DFT results

Crystal, Symmetry, Case, Theory, Remark, Result
a-InGaZnO₄ (cooling rate 270 K/ps), -, "O atom (bonded to 2 In and 1 Ga; 3.37 Å from the defect) at interstitial H (charge -1; as a hydroxyl; nearest metals Ga at 2.3 Å, Ga at 2.6 Å, In at 2.9 Å, Ga at 2.9 Å and Zn at 3.0 Å)", DFT (r2SCAN), "such values missed their lab check; a learned potential made the glass; metals trap two of the electrons, and in HSE06 such forms are almost never as stable as charge +1; includes a lasting rearrangement of the glass", ¹⁷O QCC (C_Q) 3.62 MHz; asymmetry η_Q of the quadrupole coupling tensor 0.86
TaSi₂ (tantalum disilicide), "P6₂22, #180", Ti dopant on a Ta site (Ti_Ta), r²SCAN + defect scattering theory, not checked against measurements, "Δρ_0,avg/c in the dilute limit 6.44 μΩ cm per at.%; dilute-limit defect resistivity per at.% for current along a 8.29 μΩ cm per at.%; dilute-limit defect resistivity per at.% for current along c 2.75 μΩ cm per at.%"
Pca2₁ ZrO₂ with In on 6.25% and Ta on 6.25% of the cation sites, -, "stress-free, one quasi-random Zr28In2Ta2O64 cell, uniform polarization reversal with the polar and spacer layers swapping roles", DFT (r2SCAN), not checked against measurements; another path to the same state is lower, polarization switching barrier 59.1 meV per formula unit
Al(acac)3 on hydroxyl-terminated α-Al₂O₃(0001) with 15.3 nm⁻² bridging OH, -, "coverage 0.73 per nm², intact", r²SCAN+rVV10, -, "deformation energy of the surface 0.11 eV; E(adsorbate in adsorbed geometry) − E(relaxed free adsorbate) 0.46 eV; interaction energy of the deformed adsorbate and surface -1.55 eV; ΔE_c,nl on adsorption (nonlocal dispersion term) -0.86 eV"